Computed values

[ωB97X-D3(BJ)] gaseous AlMe2Et⁺, doublet, cation of: ethyldimethylaluminium: zero-point energy = 3.651 eV
[ωB97X-D3(BJ)] gaseous ScCl2(SH), name: dichloro(sulfanyl)scandium: zero-point energy = 0.311 eV, lowest harmonic vibrational frequency = 72 cm⁻¹, ω_max (harmonic) = 2720 cm⁻¹
[ωB97X-D3(BJ)] gaseous RhCp(CO)(NMe3), name: carbonyl(cyclopentadienyl)(trimethylamine)rhodium: zero-point energy = 5.921 eV
[ωB97X-D3(BJ)] gaseous 1,3-C4H6⁺, doublet, cation of: 1,3-butadiene: zero-point energy = 2.316 eV
[ωB97X-D3(BJ)] gaseous ZnCl2(SMe2), name: dichloro(dimethyl sulfide)zinc: zero-point energy = 2.191 eV
[ωB97X-D3(BJ)] gaseous V(NH2)3⁺, doublet, cation of: triamidovanadium: zero-point energy = 2.092 eV
[ωB97X-D3(BJ)] gaseous GeCl2Br⁻, singlet, anion of: bromodichlorogermyl radical: zero-point energy = 0.077 eV
[ωB97X-D3(BJ)] gaseous AlMeF2, name: difluoro(methyl)aluminium: zero-point energy = 1.118 eV, lowest harmonic vibrational frequency = 86 cm⁻¹, ω_max (harmonic) = 3157 cm⁻¹
[ωB97X-D3(BJ)] gaseous SeHF, name: fluorohydridoselenium: zero-point energy = 0.250 eV
[ωB97X-D3(BJ)] gaseous VH⁻, quartet, anion of: vanadium monohydride: zero-point energy = 0.082 eV, harmonic wavenumber (ωe) = 1327 cm⁻¹
[ωB97X-D3(BJ)] gaseous RuF(CO)3, name: tricarbonylfluororuthenium: zero-point energy = 0.730 eV, lowest harmonic vibrational frequency = 67 cm⁻¹, ω_max (harmonic) = 2259 cm⁻¹
[ωB97X-D3(BJ)] gaseous TaCl3(OMe)⁻, singlet, anion of: trichloro(methoxo)tantalum: zero-point energy = 1.226 eV
[ωB97X-D3(BJ)] gaseous MoClBr⁻, sextet, anion of: bromochloromolybdenum: zero-point energy = 0.039 eV
[ωB97X-D3(BJ)] gaseous IrF(CO), name: carbonylfluoroiridium: zero-point energy = 0.278 eV, lowest harmonic vibrational frequency = 92 cm⁻¹, ω_max (harmonic) = 2150 cm⁻¹
[ωB97X-D3(BJ)] gaseous AsH(vinyl), name: hydrido(vinyl)arsenic: zero-point energy = 1.341 eV, lowest harmonic vibrational frequency = 238 cm⁻¹, ω_max (harmonic) = 3236 cm⁻¹
[ωB97X-D3(BJ)] gaseous SiMe3(SMe), name: (methanethiolato)trimethylsilane: zero-point energy = 4.118 eV